Simulation summary

DFT (r2SCAN) run on amorphous-phase InGaZnO₄, Zn atom (bonded to 4 O; 3.86 Å from the defect) at interstitial H (charge +1; as a hydroxyl; nearest metals In at 2.4 Å, In at 2.6 Å, Ga at 2.9 Å, In at 3.0 Å and Ga at 3.1 Å) (remark: not checked against measurements; a learned potential made the glass; without the cell's charged background, about 0.2 eV higher per unit of positive charge; with the core hole its sign may differ) finished: initial-state Zn 1s core-level binding energy shift relative to the Zn average in the defect-free film = 0.03 eV, ΔEB(Zn 1s, initial state) with respect to the same site in the defect-free cell = 0.02 eV
DFT (r2SCAN) run on a-In–Ga–Zn–O with cation ratio In:Ga:Zn = 1:3:6, Zn atom (bonded to 4 O; to 5 O without the defect; 2.88 Å from the defect) at an O vacancy holding one H (charge -1; as H on metal; the missing O was bonded to 2 Ga and 2 Zn; nearest metals Ga at 1.8 Å, Ga at 2.2 Å, Zn at 2.4 Å, Zn at 2.6 Å and Zn at 2.9 Å) (remark: not checked against measurements; a learned potential made the glass; metals trap two of the electrons, and in HSE06 such forms are almost never as stable as charge +1; without the cell's charged background, about 0.2 eV higher per unit of positive charge; with the core hole its sign may differ) finished: initial-state Zn 1s core-level binding energy shift relative to the Zn average in the defect-free film = -0.14 eV, ΔEB(Zn 1s, initial state) with respect to the same site in the defect-free cell = -0.02 eV
DFT (r2SCAN) run on amorphous ternary oxide containing indium and zinc in a mole ratio of 1 to 3, Zn atom (bonded to 4 O; 3.96 Å from the defect) at interstitial H (charge -1; as H on metal; nearest metals Zn at 1.7 Å, Zn at 1.8 Å, Zn at 2.5 Å, Zn at 2.6 Å and Zn at 3.0 Å) (remark: not checked against measurements; a learned potential made the glass; usually not the lowest form at this charge; includes a lasting rearrangement of the glass; without the cell's charged background, about 0.2 eV higher per unit of positive charge; with the core hole its sign may differ) finished: initial-state Zn 1s core-level binding energy shift relative to the Zn average in the defect-free film = -0.01 eV, ΔEB(Zn 1s, initial state) with respect to the same site in the defect-free cell = 0.07 eV